1. delafossite CuAlO2 (R-3m), Ir substituting for Cu, 1 in 16: HLE16 net spin moment of the cell 2.006 μB, largest spin moment on one atom 1.279 μB
2. Cr1 Cu4 Se4 (No. 121), chromium-site tungsten (W_{Cr}), 1 in 4: MGGAC density of states within about 0.4 eV of the Fermi level 0.336 states/eV per atom, spin polarisation near the Fermi level 82.84 %
3. Mg1 Sn1 Ti2 (No. 123), neutral magnesium vacancy defect (Vac_{Mg}), 32-atom cell, from the pure elements: HSE06 (remark: doubtful: it includes the strain energy of another functional's geometry) defect formation energy 1.5 eV
4. Cs3 O4 Pt1 (No. 139), (100) surface plane, 10.1 Å film: r²SCAN mean distance to the nearest neighbour 2.286 Å, distance between the film's outermost nuclei 9.149 Å, shortest distance between two atoms 1.839 Å
5. Al4 Ge1 Sn1 Te2 (No. 82): HSE06 calculated band gap 1.5 eV
6. Ca2 Ga1 Pt4 Zn3 (No. 115), neutral platinum vacancy defect (Vac_{Pt}) (site 1 of 3), 30-atom cell: PBEsol density of states within about 0.4 eV of the Fermi level 0.357 states/eV per atom
7. Co3 Fe5 (No. 139), (100) surface plane, 7.9 Å film: PBEsol calculated band gap 0.0 eV
8. La2 O6 W1 (No. 14), oxygen-site sulfur (S_{O}) (site 2 of 3), 1 in 24: HSE06 calculated widest gap near the Fermi level 3.668 eV, calculated gap between filled and empty levels 3.668 eV